First-principles data

HfO2 (Pca21, #29), C_O, net charge +2, oxygen site of coordination number 4, defect symmetry C1 by HSE06 at r²SCAN's lattice -> average C–O bond length over 2 bonds to the defect C 1.481 angstrom